First-principles data

We ran r2SCAN on Zn<sub>3</sub>Li<sub>2</sub>H (P-3m1) and found that its magnetic moment is 0.0 μB/atom.
We ran r2SCAN+rVV10 on AsTeI (Pc) and found that its magnetic moment is 0.0 μB/atom.
We ran PBEsol on AlNb<sub>3</sub>Zr<sub>2</sub> (P6<sub>3</sub>/mmc) and found that its magnetic moment is 0.0 μB/atom.
We ran r2SCAN+rVV10 on GaSCl (Pnma) and found that its magnetic moment is 0.0 μB/atom.
When BiSbTeS<sub>2</sub> (Pnma) is calculated with r2SCAN+rVV10, the magnetic moment is 0.0 μB/atom.
We ran r2SCAN on Zr<sub>3</sub>LiP<sub>4</sub> (Pm-3m) and found that its magnetic moment is 0.0 μB/atom.
We ran PBEsol on CuS (P-6m2) and found that its magnetic moment is 0.0 μB/atom.
We ran r2SCAN+rVV10 on NbO<sub>4</sub>Cl (P2<sub>1</sub>) and found that its magnetic moment is 0.0 μB/atom.
We ran r2SCAN on ScCa<sub>2</sub>LiO<sub>4</sub> (C2) and found that its magnetic moment is 0.0 μB/atom.
We ran r2SCAN+rVV10 on RbCuO (Cmcm) and found that its magnetic moment is 0.0 μB/atom.
We ran HSE06 on ordered Sn<sub>0.5</sub>Si<sub>0.5</sub>O<sub>2</sub> (Cmmm) and found that its magnetic moment is 0.0 μB/atom.
We ran r2SCAN+rVV10 on ScYTe<sub>2</sub> (P-3m1) and found that its magnetic moment is 0.0 μB/atom.
When Sn<sub>4</sub>Po<sub>3</sub>Te (Pm-3m) is calculated with r2SCAN, the magnetic moment is 0.0 μB/atom.
When CuHfSi<sub>2</sub> (P4/nmm) is calculated with r2SCAN+rVV10, the magnetic moment is 0.0 μB/atom.
We ran HSE06 on PtRb<sub>2</sub>S (Cmcm) and found that its magnetic moment is 0.0 μB/atom.
We ran r2SCAN+rVV10 on BaAg2O2 (P-3m1) and found that its magnetic moment is 0.0 μB/atom.